First-principles data

When C4H4AlI3N2 [P-1] is calculated with r2SCAN+D3(BJ), the ρ is 2.970 g/cm³, the mean nearest-neighbour (NN) spacing is 1.489 Å, the cell parameter a is 7.196 Å, the lattice constant b is 9.357 Å, the c is 9.435 Å and the mean first-shell distance ⟨R⟩ for the Al site is 1.972 Å.
We ran DFT (PBEsol) on Au₃In₂ [R3̄m] and found that its N(E) within ~0.2 eV of E_F is 0.342 states/eV per atom and its relative total energy (P3̄m1 phase taken as zero) is 100.9 meV/atom.
When MgSc2Te4 [R-3m] is calculated with rev-vdW-DF2, the m_e* is 0.59 m_e.
We ran DFT (r2SCAN) on YSc₂Sn₄ [Immm] and found that its minimum optical phonon frequency ω_min at the Γ point (imaginary modes negative) is 19.32 cm-1.